Simulation summary

| Formula | Case | Method | Remark | ²⁵Mg quadrupolar coupling constant CQ [MHz] | Voronoi spin population of the atom [electrons] |
|---|---|---|---|---|---|
| alpha-quartz SiO2 | complex formed by a substitutional Mg impurity at the Si site and a substitutional Sn impurity at the Si site (Mg_Si–Sn_Si), charge -1, spin 1/2, about C1 symmetry, nucleus: Mg with 4 O at 1.82 to 2.01 Å, part of the defect, 2.01 Å from the atom with the most spin | r2SCAN on HSE06 geometries | HSE06, which gave the structure, may spread the hole too far | 22.0 | -0.008 |